Computed values

1. silver phosphide in Pm3̄m: MACE-MPA-0 (machine-learned potential) formation energy 0.2 eV/atom